Formula  Theory  Remark  Minimum energy thermochemically required for the reaction at 0 K [eV]
the gas-phase dissociative electron attachment e⁻ + SnH2Br2 → SnHBr2 + H⁻  PBE0-D3(BJ)//ωB97X-D3(BJ)  not checked against measurements  2.26